{"formula": "the third transition state in the aqueous cleavage of the B-N bond of B(NH2)2-NHB(NH2)2 (a cluster model of boron nitride) by OH⁻", "case": "3 further explicit waters, etchant at 1 mol/L, associative path; at this point: B-N breaks", "xc": "B3LYP-D4/C-PCM", "B-N bond distance (bond to the leaving group) [Å]": 2.060, "imaginary frequency magnitude [cm^-1]": 271}